DFT results

A Ru interstitial defect in baddeleyite-type hafnium oxide (net spin 1 μB at charge +3 and 2 μB at charge +2) was studied in r2SCAN (remark: a lower electronic state was found; the spin is unsure; the host also self-traps holes; such energies were too low in their lab check), where its vertical photoionization energy (hole release from charge +3) equals 3.12 eV.